Calculated properties

Compound & Symmetry & System & Theory & Result \\
\hline
La₂AlSi₂ & P4/mbm, No. 127 & neutral lanthanum antisite on the aluminum site (La_Al), supercell size: 30 atoms & DFT (r2SCAN) & density of states within about 0.4 eV of the Fermi energy 0.453 states/eV per atom \\
Mg₃ZnAl(110) slab & C2/m, No. 12 & 12.5 Å thick & HISS & density of states within about 0.2 eV of the Fermi energy 0.356 states/eV per atom \\